Computed values

* SrCa₂Cr₃Ni₃P₆ (F222): mTASK calculated bandgap energy 0.00 eV
* SnGe₂Br₆ (C2/m): HSE06 calculated bandgap energy 2.62 eV